Diffusion of interstitial I in PtAl₂ [Fm3̄m] (at rest I takes a site of Pt and pushes that atom out) was studied in RPBE + harmonic transition-state theory on rescaled r²SCAN geometries and vibrations (remark: not checked against measurements; the lowest interstitial has a host atom off its site, which may take a high barrier to reach; in the undisturbed crystal it would dissolve less, bind to vacancies much more strongly and perhaps move faster), where its common logarithm of the diffusion constant in m² s⁻¹ at 100 °C equals -36.7, its common logarithm of the diffusion constant in m² s⁻¹ at 400 °C equals -23.1, its common logarithm of the diffusion constant in m² s⁻¹ at 800 °C equals -16.9, its diffusion Ea (local Arrhenius slope, 400 °C) equals 2.25 eV and its base-10 logarithm of the Arrhenius prefactor for diffusion in m²/s at 400 °C equals -6.3. Within HSE06 ΔSCF on r²SCAN+rVV10 geometries, an F atom (in F5W; bonded to W, and to Hf of the surface; F-W 1.98 Å, F-surface Hf 2.17 Å) of the adsorbed product of the step WF6 → WF5* + F* on bare monoclinic HfO2(-111) (coverage 0.76 per nm²) (remark: not checked against measurements; the product may have lower forms) is found to have a F 1s core-electron binding energy shift (ΔCEBE) relative to F bound to W in an isolated WF₆ molecule of -2.37 eV. A surface O atom (bonded to H and 3 Mg, and to In of the adsorbate; donating 2 H bonds to O; 0.2 Å above the adsorbate-free surface's top heavy atom) beside intact adsorbed InMe3 on hydroxyl-covered MgO(111) bearing 13.1 bridge-bonded OH per nm² (coverage 1.09 per nm²) was studied in PBEsol ΔSCF on r²SCAN+rVV10 geometries (remark: its lab check passed, but had no case like this), where its O 1s BE (vs. E_vac of the adsorbate-free surface, one-point calibration to experiment) equals 534.30 eV and its O 1s core-level shift with respect to the substrate line equals 1.94 eV. An O atom (bonded to 1 Ga and 3 Zn; 3.98 Å from the defect) at interstitial H (charge +1; as a hydroxyl; nearest metals Zn at 2.2 Å, Zn at 2.6 Å, Ga at 2.7 Å, Ga at 2.8 Å and In at 2.9 Å) in amorphous In-Ga-Zn oxide (In:Ga:Zn = 1:2:1) was studied in HSE06 on r²SCAN geometries (remark: such values missed their lab check; a learned potential made the glass), where its C_Q (e²qQ/h) of ¹⁷O equals -3.31 MHz. RhSi [P2₁3] (B20 structure, in tension along [110], other stresses relaxed) was studied in r2SCAN meta-GGA, where its energy relative to the unstrained structure at 1% tensile strain equals 1.0 meV per atom, its energy relative to the unstrained structure at 2.5% tensile strain equals 6.1 meV per atom, its energy relative to the unstrained structure at 5% tensile strain equals 22.7 meV per atom, its energy relative to the unstrained structure at 7.5% tensile strain equals 47.5 meV per atom, its energy relative to the unstrained structure at 10% tensile strain equals 78.2 meV per atom and its energy relative to the unstrained structure at 10.8% tensile strain equals 88.3 meV per atom. Within DD-PBE0 on HSE06 geometries, a defect pair of Sc on the Si site and Cl on the C site (ScSi–ClC) in 4H-SiC [P6₃mc] (4H polytype, charge -1, spin 1/2, on the hexagonal site of C and the quasi-cubic site of Si, about C1 symmetry, nucleus: Si with 4 C at 1.88 to 1.89 Å and 1 Si at 2.63 Å, 2.63 Å from the atom with the most spin) is found to have a Voronoi spin population of the atom of 0.058 electrons. Within rev-vdW-DF2, the band of the Ru-O stretch of OH bonded to Ru (one mode per cell) at the reacting site after the step O-Ru(C5H5)* + H2O → O-Ru(OH)* + CpH (earlier: RuCp2 binds at O-H and loses Cp as CpH) on hydroxylated α-cristobalite SiO₂(101) (single silanols, 4.9 OH/nm²) (1.6 nm² cell) (remark: such values missed their lab check in r2SCAN+rVV10; the product may have lower forms; less sure, as it couples to atoms that were held) is found to have a band position (harmonic approximation) of 593 cm⁻¹. Within G0W0@ωB97X-D3(BJ)//ωB97X-D3(BJ), gaseous Sc(allyl)3 (name: tris(allyl)scandium) (remark: not checked against measurements) is found to have a binding energy of the occupied level numbered 13 from the HOMO, degenerate sets counted once of 37.5 eV. a Ge vacancy near the interface of HfO2/SiO2 on Si0.5Ge0.5(001) strained to Si (1.7 Å into the Si0.5Ge0.5 from interface 1, the upper (001) face of Si0.5Ge0.5 against SiO2, at a site bonded to 4 Si) was studied in TASK (remark: one site in one model; a nearby site is lower; a lower state of another sort isn't counted; includes a wider rearrangement of the stack; not converged with the cell's size; the same calculation in HSE06 missed its lab check), where its ε(-1/-2) − E_VBM, Si₀.₅Ge₀.₅ equals 0.67 eV. gaseous Os(C17H29)(CO)2H (C17H29 has SMILES CC(C)c1c[c-](C(C)C)c(C(C)C)c1C(C)C) (from the crystal with space group C2/c, 4 formula units per primitive cell, hypothetical packing copied from the Ru analogue, an ordered model of a disordered crystal) was studied in rev-vdW-DF2, where its dipole moment equals 5.65 D, its harmonic frequency of the softest vibrational mode equals 29 cm⁻¹ and its d_avg(Os–C) equals 2.175 Å. Within DD-PBE0 on HSE06 geometries, Pd on the Ti site (PdTi) in rutile TiO₂ (charge +2, spin 1, about Cs symmetry, nucleus: O with 1 Pd at 1.95 Å and 2 Ti at 1.95 to 1.97 Å, 2.97 Å from the atom with the most spin, mean of 2 alike) (remark: a lower, rearranged state exists) is found to have an isotropic hyperfine parameter a for ¹⁷O of 0.57 MHz, an electron–nuclear dipolar coupling constant T for ¹⁷O (A∥ = A_iso + 2T) of 2.73 MHz, an electric quadrupole interaction constant eQV_zz/h of O-17 of -7.03 MHz and a Voronoi spin population of the atom of 0.018 electrons. Within RPBE + transition-state theory with a kT/h prefactor, a regular Si-N bond near the interface of Si4O5N2 on Si(001) (0.9 Å into the Si from interface 1, total charge 0, reaction: Si-N + H2O → Si-OH + H-N) (remark: one path at one site in one model; an end point may not be fully relaxed; not checked against measurements) is found to have a log₁₀ of the forward reaction rate (s⁻¹) including zero-point energy at 125 °C of -38.7, a log₁₀ of the forward reaction rate (s⁻¹) including zero-point energy at 400 °C of -17.4, a log10 k_−1 (k_−1 in s⁻¹, reverse step, ZPE-corrected) at 125 °C of -14.0 and a log10 k_−1 (k_−1 in s⁻¹, reverse step, ZPE-corrected) at 400 °C of -2.8.